potassium hexachlorocadmate (R$\bar{3}$c) by HSE06 => theoretical widest gap near the Fermi level 5.574 eV, theoretical gap between filled and empty levels 5.574 eV
Nb$_{6}$Mn$_{5}$Ru intermetallic (Immm), (001)-oriented surface, t$_{film}$ = 6.5 Å by HSE06 (remark: doubtful) => work function 4.2 eV
Hf$_{4}$TiCN$_{4}$ (I4/m), neutral C on the N site (C$_\text{N}$), 30 atoms per supercell by r2SCAN => mean outward shift of the defect site's first shell of neighbours -0.026 Å, largest shift of a host atom 0.062 Å
Hf4S4TeSe3, sheet by rev-vdW-DF2 (remark: doubtful: it includes the strain energy of another functional's geometry) => energy of mixing from HfSTe and HfSSe as such sheets 1.034 meV/atom
β-ditantalum nitride, vanadium incorporated on the Ta sublattice, substituted fraction x = 1/18 by PBEsol+DMFT => largest lasting moment of a d shell in the paramagnet 0.277 μB, largest instantaneous moment of a d shell 1.833 μB
Nb$_{2}$TaMo$_{5}$W intermetallic (Cm) by HSE06 (remark: doubtful: it includes the strain energy of another functional's geometry) => formation energy -0.1 eV per atom
Ti$_{2}$TaMo$_{3}$ intermetallic (P4mm), (110)-oriented surface, t$_{film}$ = 6.7 Å by r2SCAN+SOC => work function 4.6 eV
CuIrGeS$_{4}$ (Imma), Si incorporated on the Ge sublattice (Si$_\text{Ge}$), substituted fraction x = 1/4 by r2SCAN+rVV10 => substitution energy -0.9 eV
CuBiS2 (Fdd2), (100) surface, 7.6 Å film by vdW-DF3-opt1 => ionization potential 4.4 eV
ScAgZnAl intermetallic (F$\bar{4}$3m), (110)-oriented surface, t$_{film}$ = 6.8 Å by HSE06 (remark: doubtful: it includes the strain energy of another functional's geometry) => surface energy 1.2 J/m²
hexagonal Pd2Ge (P-62m), Al substituting for Pd (4-fold site), 5.56% Al by r2SCAN => density of states within about 0.4 eV of the Fermi level 0.209 states/eV per atom
Zr$_{2}$MnPt$_{9}$ intermetallic (P4/mmm), neutral Pt vacancy (V$_\text{Pt}$) (site 3 of 4), 24-atom host supercell, chemical potentials taken from the elemental phases by PBEsol => formation energy 2.4 eV